First-principles data

| Compound | Space group | System | Theory | Mean distance to the closest neighbouring atom [Å] | Average of the 12 shortest interatomic distances from the Sn site [Å] |
|---|---|---|---|---|---|
| Sn₅Ti₃ | #47 | using the Ti₃In₅ cell parameters | GGA-PBEsol | 2.891 | 3.013 |